Q: What does LDA (VWN) give for ZrTa3Si4Te4 (I4mm)?
A: The computed band gap is 0.0 eV.

Task: estimate the vdW-DF-cx result for CsKAgSb (P21/m) ((001) plane strained biaxially by -1.2%).
Answer: volume 36 Å³/atom

Q: What does WC give for Rb2H2S (C2/c) (remark: doubtful)?
A: The hole mass (harmonic mean over directions) is 2.902 m_e.

Task: estimate the hybrid DFT (HSE06) result for TaW2Nb2 (I4/mmm).
Answer: computed band gap 0.0 eV

Task: estimate the hybrid DFT (HSE06) result for BaCaAu2Sb2 (P-3m1).
Answer: bulk modulus 52 GPa

Q: What does PET-OMat-S (machine-learned potential) give for NaAlSnTe2Se2 (C2)?
A: The volume is 35 Å³/atom.

Q: What does PET-OMAD-S (machine-learned potential) give for TiCuAl4 (P3m1)?
A: The volume is 15 Å³/atom.

Q: What does DFT (PBEsol) give for LaYAg2Te4 (P21)?
A: The hole mass (harmonic mean over directions) is 0.362 m_e, the shear modulus (Hill average) is 19.32 GPa, the Young's modulus (Hill average) is 50.45 GPa, the highest zone-centre vibration of the computed cell is 181.5 cm⁻¹, the energy of mixing from YAgTe2 and LaAgTe2 in the P212121 structure is 3.674 meV/atom and the Poisson's ratio (Hill average) is 0.305.

Task: estimate the DFT (r2SCAN) result for Y2AuCu (P4/mmm).
Answer: volume 22 Å³/atom

Q: What does DFT (r2SCAN) give for Sc2FeCuCo4C2 (I4/mmm)?
A: The lowest optical phonon at the zone centre (negative if imaginary) is 73.58 cm⁻¹.

Task: estimate the mBJ result for KBaSb (P4/nmm) (remark: doubtful).
Answer: hole mass (harmonic mean over directions) 1.373 m_e

Q: What does DFT (LDA) give for Sc4PS3 (Pm-3m)?
A: The density of states within about 0.4 eV of the Fermi level is 0.409 states/eV per atom and the energy of mixing from ScS and ScP in the Fm-3m structure is -34.41 meV/atom.